Task: estimate the optB88-vdW//rev-vdW-DF2 result for the reaction MoO2Br2* → MoOBr2* + O* on Mo(321) precovered with 5.4 Si per nm² (1.11 nm² cell) (remark: the same calculation in rev-vdW-DF2 missed its lab check on clean surfaces' barriers).
Answer: energy of the transition state relative to the gas-phase reactant -3.69 eV and energy of the transition state less that on the clean surface, both relative to the gas 2.47 eV

Q: What does RPBE//rev-vdW-DF2 give for CH₃CH₂I(a) → CH₂CH₂I(a) + H(a) on Ru(0001) precovered with 1.3 2,3-dimethylbutadiene/nm² (1.59 nm² cell, dmbd: 2,3-dimethylbutadiene) (remark: any barrier to entering the layer is left out; a reactant or product has no intact minimum; further bonds break past the saddle)?
A: The energy of the transition state relative to the gas-phase reactant is -0.06 eV.